First-principles data

an isolated pair of neutral Na and Pd atoms, lowest electronic state found, spin-unrestricted by scalar-relativistic r²SCAN → expectation value of the total spin-squared operator S² at r = 0.2 Å 3.75, expectation value of the total spin-squared operator S² at r = 0.25 Å 3.75, expectation value of the total spin-squared operator S² at r = 0.3 Å 3.75, expectation value of the total spin-squared operator S² at r = 0.35 Å 3.75, expectation value of the total spin-squared operator S² at r = 0.4 Å 0.78, expectation value of the total spin-squared operator S² at r = 0.45 Å 0.76
boron–lead neutral-atom pair in isolation, spin treatment: unrestricted, state: lowest found by scalar-relativistic r²SCAN → expectation value of the total spin-squared operator S² at r = 0.5 Å 0.75, expectation value of the total spin-squared operator S² at r = 0.6 Å 0.76, expectation value of the total spin-squared operator S² at r = 0.7 Å 0.76, expectation value of the total spin-squared operator S² at r = 0.8 Å 0.75, expectation value of the total spin-squared operator S² at r = 0.9 Å 0.75, expectation value of the total spin-squared operator S² at r = 1 Å 0.75
an isolated pair of neutral Ca and Hf atoms, lowest electronic state found, spin-unrestricted by scalar-relativistic r²SCAN → expectation value of the total spin-squared operator S² at r = 0.7 Å 2.01, expectation value of the total spin-squared operator S² at r = 0.8 Å 2.02, expectation value of the total spin-squared operator S² at r = 0.9 Å 2.01, expectation value of the total spin-squared operator S² at r = 1 Å 0.00, expectation value of the total spin-squared operator S² at r = 1.1 Å 2.00, expectation value of the total spin-squared operator S² at r = 1.2 Å 6.01
xenon–lutetium neutral-atom pair in isolation, spin treatment: unrestricted, state: lowest found by scalar-relativistic r²SCAN → expectation value of the total spin-squared operator S² at r = 1.5 Å 3.76, expectation value of the total spin-squared operator S² at r = 1.6 Å 0.76, expectation value of the total spin-squared operator S² at r = 1.8 Å 0.77, expectation value of the total spin-squared operator S² at r = 2 Å 0.80, expectation value of the total spin-squared operator S² at r = 2.2 Å 0.99, expectation value of the total spin-squared operator S² at r = 2.4 Å 0.96
germanium–rhodium neutral-atom pair in isolation, spin treatment: unrestricted, state: lowest found by scalar-relativistic r²SCAN → expectation value of the total spin-squared operator S² at r = 0.7 Å 0.76, expectation value of the total spin-squared operator S² at r = 0.8 Å 0.76, expectation value of the total spin-squared operator S² at r = 0.9 Å 3.76, expectation value of the total spin-squared operator S² at r = 1 Å 3.76, expectation value of the total spin-squared operator S² at r = 1.1 Å 0.75, expectation value of the total spin-squared operator S² at r = 1.2 Å 0.75
an isolated pair of neutral He and Cu atoms, lowest electronic state found, spin-unrestricted by scalar-relativistic r²SCAN → expectation value of the total spin-squared operator S² at r = 0.05 Å 0.76, expectation value of the total spin-squared operator S² at r = 0.07 Å 0.76, expectation value of the total spin-squared operator S² at r = 0.1 Å 0.76, expectation value of the total spin-squared operator S² at r = 0.125 Å 0.76, expectation value of the total spin-squared operator S² at r = 0.15 Å 0.76, expectation value of the total spin-squared operator S² at r = 0.2 Å 0.76
nitrogen–germanium neutral-atom pair in isolation, spin treatment: unrestricted, state: lowest found by scalar-relativistic r²SCAN → expectation value of the total spin-squared operator S² at r = 0.125 Å 0.75, expectation value of the total spin-squared operator S² at r = 0.15 Å 0.75, expectation value of the total spin-squared operator S² at r = 0.2 Å 0.75, expectation value of the total spin-squared operator S² at r = 0.25 Å 0.75, expectation value of the total spin-squared operator S² at r = 0.3 Å 0.75, expectation value of the total spin-squared operator S² at r = 0.35 Å 0.75
technetium–silver neutral-atom pair in isolation, spin treatment: unrestricted, state: lowest found by scalar-relativistic r²SCAN → expectation value of the total spin-squared operator S² at r = 0.8 Å 2.04, expectation value of the total spin-squared operator S² at r = 0.9 Å 2.03, expectation value of the total spin-squared operator S² at r = 1 Å 2.02, expectation value of the total spin-squared operator S² at r = 1.1 Å 2.02, expectation value of the total spin-squared operator S² at r = 1.2 Å 2.05, expectation value of the total spin-squared operator S² at r = 1.3 Å 2.08